DFT results

Within PBEsol, Mg2ZnCdSe4 (Cm) (+1% (010) biaxial strain) is found to have a strain-induced change in total energy of 1.359 meV/atom and a ⟨σ∥⟩ (tension positive) of 0.850 GPa.

Within HSE06, InGa5B2Sb8 (R3m) (-1% uniaxial strain along [11-20]) is found to have a strain-induced change in total energy of 0.671 meV/atom and a uniaxial tensile stress (negative in compression) of -0.811 GPa.

Si-III (-0.8% (001) biaxial strain) was studied in PBEsol, where its strain-induced change in total energy equals 1.308 meV/atom and its ⟨σ∥⟩ (tension positive) equals -1.493 GPa.

Within LDA, Ca3PBr3 (Pm-3m) (-1.5% strain along [001], no Poisson relaxation) is found to have a strain-induced change in total energy of 2.165 meV/atom and a uniaxial tensile stress (negative in compression) of -1.792 GPa.